LAK on r²SCAN geometries gives a Ga atom (neighbours O at 1.88, 1.92, 2.00 and 2.14 Å; H at 1.60 Å; nearest metal Ga at 3.06 Å; 1.6 Å from the defect) at interstitial H (charge -1; as H on metal; nearest metals Ga at 1.6 Å, Ga at 2.6 Å, In at 2.7 Å, Zn at 2.9 Å and Ga at 3.0 Å) in amorphous InGaZnO4 (remark: such values missed their lab check; a learned potential made the glass; usually not the lowest form at this charge) a quadrupole coupling C_Q of ⁷¹Ga of -28.5 MHz and a field-gradient asymmetry η of 0.22.